Computed values

Q: What does GGA-PBEsol give for polar orthorhombic HfO$_{2}$ (space group Pca2₁) ((001) film, +3% biaxial strain, lowest-barrier unconstrained switching path found, 32 f.u.) (remark: not checked against measurements; the path passes a structure below both polar states; its saddle is one of uniform reversal)?
A: The activation barrier for ferroelectric switching is 8.4 meV per formula unit.

Q: What does r²SCAN+rVV10 give for the reaction SnCl2(g) → SnCl2* (addition to dangling bonds; the Sn atom bridges the two sites) at the two atoms of one dimer (bare Ge and bare Ge) on otherwise passivated Si(001)-(2×1):H surface (in-plane supercell area of 2.36 nm²)?
A: The zero-point correction to the reaction energy (from the separated reactants to the product) is 0.04 eV.

Q: What does vdW-DF2 give for CH$_{2}$F$_{2}$ on unpassivated RuAl(110) (molecular adsorption, coverage 1.00 nm⁻²) (remark: the same calculation in r2SCAN+rVV10 missed its lab check)?
A: The adsorption energy, negative when adsorption is favourable is -0.21 eV.

Q: What does PBEsol on r²SCAN geometries give for vacancy-mediated Mn diffusion in Al$_{3}$Sc (space group Pm$\bar{3}$m) (substituting for Al, as a complex with a vacant Al site) (remark: not checked against measurements; activation energies built on it missed their lab check)?
A: The migration barrier in all three dimensions is 1.33 eV and the maximum saddle-point energy of the dopant-moving jumps, with the lowest dopant–vacancy pair as zero is 1.33 eV.

Task: estimate the ωB97M-V without VV10//ωB97X-D3(BJ) result for gaseous PH2(NHtBu) (name: (tert-butylamino)phosphine).
Answer: molecular dipole moment 1.63 D

Task: estimate the r²SCAN on HSE06 geometries result for a substitutional Cu impurity at the Ga site in GaN (charge +1, spin 3/2, about C3v symmetry, nucleus: Ga with 4 N at 1.93 to 1.98 Å, 3.2 Å from the atom with the most spin, mean of 3 alike) (remark: the isotropic part lacks core polarization; in a test radical the isotropic part was over 25% off the all-electron value).
Answer: ⁶⁹Ga isotropic hyperfine coupling -22.0 MHz and dipolar hyperfine coupling T(⁶⁹Ga) (A∥ = A$_{iso}$ + 2T) 1.13 MHz

Task: estimate the rev-vdW-DF2 result for the reaction SiH2OC(CF3)(CHC(CF3)(O))* → hfac* + SiH2* on Rh(211) (hfac: hexafluoroacetylacetonate) (remark: this method missed its lab check; further bonds break past the saddle).
Answer: energy barrier for the surface reaction from the adsorbed initial state 0.11 eV

Task: estimate the r²SCAN result for an O atom (bonded to 2 In and 2 Zn; 2.77 Å from the defect) at interstitial H (charge -1; as H on metal; nearest metals Zn at 1.6 Å, In at 2.1 Å, In at 3.1 Å, In at 3.6 Å and Zn at 3.6 Å) in indium zinc oxide (amorphous, 2 In per 1 Zn) (remark: not checked against measurements; a learned potential made the glass; usually not the lowest form at this charge; without the cell's charged background, about 0.2 eV higher per unit of positive charge; with the core hole its sign may differ).
Answer: initial-state contribution to the O 1s binding energy shift from the average over O atoms in the defect-free film -0.17 eV and O 1s binding energy shift in the initial-state approximation, relative to the same atom without the defect -0.01 eV

Task: estimate the r²SCAN+rVV10 result for a wurtzite-phase ZnO (0001) layer between two grounded Ru (0001) contacts (8 cation planes thick, hcp Ru strained to fit the film, abrupt single-domain model, at the interface that the polarization points away from) (remark: not checked against measurements).
Answer: interfacial O–Ru contact density (O in the film, Ru in the electrode) 11.1 per nm², closest O(film)···Ru(electrode) contact 2.17 Å, avg. contact length, film O to electrode Ru 2.18 Å, interfacial Zn–Ru contact density (Zn in the film, Ru in the electrode) 22.2 per nm², closest Zn(film)···Ru(electrode) contact 2.73 Å and avg. contact length, film Zn to electrode Ru 3.10 Å

Q: What does r²SCAN ΔSCF on r²SCAN+rVV10 geometries give for a C atom (in C12H34N4Zr; bonded to 3 H and C; 1.3 Å above the adsorbate-free surface's top heavy atom; one of 3 alike) of reacted Zr(NEtMe)4 (turned into C12H34N4Zr (with H2 from the slab, on O)) on a-SiO$_{2}$ functionalized with OH at 4.1 groups/nm² (surface coverage 0.69 nm⁻²) (remark: not checked against measurements; one small patch, and a learned potential made the glass; the surface is metastable, as it has a lower form; other products may be lower)?
A: The core-level C 1s binding-energy shift (relative to C bonded to 3 H and C in gaseous Zr(NEtMe)4) is 0.53 eV, the initial-state part of the C 1s shift (relative to C bonded to 3 H and C in gaseous Zr(NEtMe)4) is 1.08 eV and the final-state (screening) part of the C 1s shift (relative to C bonded to 3 H and C in gaseous Zr(NEtMe)4) is -0.55 eV.

Q: What does rev-vdW-DF2//r²SCAN+rVV10 give for the reaction [C2H5O]* + Hf(NMe2)4 → NMe2* + [C2H5O]Hf(NMe2)3 (Hf(NMe2)4 = tetrakis(dimethylamido)hafnium) at a full inhibitor layer of ethanol (bound by EtOH → C2H5O* + ½ H2; 4.7 per nm²) on Cu(111) (clean surface) (A = 1.48 nm² per cell) (remark: not checked against measurements; the separated products may be too high)?
A: The overall energy change of reaction from isolated reactants to isolated products is 0.15 eV.

Q: What does r²SCAN+rVV10//rev-vdW-DF2 give for SiCl$_{2}$OCH$_{3}$* → CH$_{3}$O* + SiCl$_{2}$* on Si-terminated NbSi$_{2}$(10$\bar{1}$2) (remark: not checked against measurements)?
A: The Δ$_{r}$E for separately adsorbed species is 0.17 eV.

Q: What does HSE06 on r²SCAN+rVV10 geometries give for polar orthorhombic (Pca21) HfO$_{2}$ with Sr on 3.12% of the cation sites and compensating vacancies on 1.56% of the O sites ((111) film, equibiaxial strain +3%, one SQS realization, cell contents Hf$_{31}$SrO$_{63}$) (remark: not checked against measurements)?
A: The calculated E$_{gap}$ (counting any defect levels) is 5.34 eV.

Task: estimate the r²SCAN result for an O atom (bonded to 2 Ga and 1 Zn; 3.04 Å from the defect) at an O vacancy holding one H (charge -1; as H on metal; the missing O was bonded to 2 Ga and 2 Zn; nearest metals Ga at 1.5 Å, Ga at 1.6 Å, Zn at 1.9 Å, Zn at 2.4 Å and Zn at 2.9 Å) in gallium zinc oxide (amorphous, 1 Ga per 1 Zn) (remark: such values missed their lab check; a learned potential made the glass; metals trap two of the electrons, and in HSE06 such forms are almost never as stable as charge +1).
Answer: ¹⁷O C_Q 5.16 MHz and electric-field-gradient (EFG) asymmetry η 0.78

Q: What does HSE give for SrZn5 (space group P6/mmm) (r2SCAN structure)?
A: The Sharvin conductance per unit area through the (0001) plane is 0.579 ×10¹⁵ S/m², the Sharvin conductance per unit area through the (10$\bar{1}$0) plane is 0.538 ×10¹⁵ S/m², the Sharvin conductance per unit area through the (11$\bar{2}$0) plane is 0.567 ×10¹⁵ S/m² and the Sharvin conductance per unit area through the (10$\bar{1}$1) plane is 0.642 ×10¹⁵ S/m².

Task: estimate the ωB97M-V//ωB97X-D3(BJ) result for the entrance-channel complex of the gas-phase MoF$_{6}$ + c-(NHSiH$_{2}$NHSiH$_{2}$) → Mo(NHSiH$_{2}$NHSiH$_{2}$F)F$_{5}$ reaction (singlet; second reactant: a molecular model of a silazane ring of two Si; surface modeled: silicon nitride) (remark: not checked against measurements; a structure keeps a stray imaginary mode).
Answer: H − H(separated reactants) at 298 K -36.4 kJ mol⁻¹

Q: What does harmonic transition-state theory on optB88-vdW//rev-vdW-DF2 give for the fragmentation of adsorbed NH$_{2}$ into adsorbed NH and one hydrogen adatom on the Si-terminated (112) face of tetragonal MoSi$_{2}$ with silicon predeposited at an areal density of 16.9 atoms/nm² (in-plane cell area 1.24 nm²) (remark: the same calculation in rev-vdW-DF2 missed its lab check on clean surfaces' barriers; the surface itself rearranges; the layer rearranges into a lower form than its reference; the layer has a lower arrangement that the search missed; may be too fast, as any rise to the separated fragments isn't counted)?
A: The 300 °C reverse rate constant per site at unit coverages, log10(k/s⁻¹) is -5.6.

Task: estimate the r²SCAN molecular dynamics result for one impact of a neutral 15 eV He atom on adsorbate-free W(100) (projectile launched perpendicular to the surface, aimed to miss one top-layer tungsten atom by 1.18 Å and another by 1.79 Å, 0 K target, depths taken from the highest host atom, negative above it) (remark: one trajectory, not a mean).
Answer: kinetic energy of the projectile at t = 13.7 fs 8.25 eV, kinetic energy of the projectile at t = 17.1 fs 6.29 eV, kinetic energy of the projectile at t = 27.6 fs 8.72 eV, kinetic energy of the projectile at t = 36.9 fs 10.30 eV, kinetic energy of the projectile at t = 42.3 fs 13.28 eV and kinetic energy of the projectile at t = 49.9 fs 13.60 eV

Task: estimate the HISS result for the Co interstitial in 4H-SiC (total magnetization (μB): 2 for q = +1, 1 for q = 0, metastable minimum for q = +1) (remark: one charge is never the lowest (negative U); this method missed its lab check).
Answer: charge-state transition level (0/+1) referenced to the VBM 1.96 eV and charge-state transition level (0/+1) under the CBM 1.72 eV

Task: estimate the optB88-vdW//r²SCAN+rVV10 result for the reaction MoCp2H2 → C10H11Mo* + H* (by C-H scission; MoCp2H2 = bis(cyclopentadienyl)dihydridomolybdenum) at a full inhibitor layer of acetylacetone (enol) (bound by Hacac → C5H7O2* + ½ H2; 3.3 per nm²) on Mo(110) (clean surface) (A = 1.54 nm² per cell) (remark: not checked against measurements; a higher saddle may lie on the way).
Answer: ΔE$_{TS}$ (vs. separated reactants) 3.16 eV, energy barrier with respect to the adsorbed state 3.90 eV and shift of the transition-state energy by the inhibitor, inhibited less uninhibited surface, each at its best site 5.72 eV

Task: estimate the RPBE//rev-vdW-DF2 result for the (10$\bar{1}$1) face of WAl$_{5}$ (space group P6$_{3}$22) (outer planes as cut: Al/Al/Al/Al at depths of 0.0/0.3/0.6/0.9 Å, number 2 by rising energy of 2 such terminations, which differ deeper down) (remark: not checked against measurements).
Answer: specific surface energy (at mid-range chemical potentials) 1.43 J m⁻²

Task: estimate the r²SCAN+rVV10//rev-vdW-DF2 result for the dissociation of adsorbed CH$_{3}$C(CH$_{2}$)OH into adsorbed CH$_{3}$C(CH)OH and H on Ir(211) (remark: the same calculation in rev-vdW-DF2 missed its lab check).
Answer: energy barrier for the surface reaction from the adsorbed initial state 0.30 eV and TS energy vs. gas-phase reactant -2.17 eV

Task: estimate the optB88-vdW//rev-vdW-DF2 result for the bimolecular surface step from Al(N(CH$_{3}$)$_{2}$)2* + TaBr$_{5}$* to Al(N(CH$_{3}$)$_{2}$)2Br* + TaBr$_{4}$* on Al$_{3}$Ta(110) terminated by Al atoms (remark: this method puts whole depositions too far uphill).
Answer: Δ$_{r}$E for separately adsorbed species -1.78 eV

Task: estimate the r²SCAN result for lithium interstitial in amorphous Al$_{3}$O$_{3}$N (in the +1 charge state, mean over the most stable site of each cell) (remark: this method missed its lab check; a learned potential made the glass).
Answer: minimum interatomic distance to Li 1.90 Å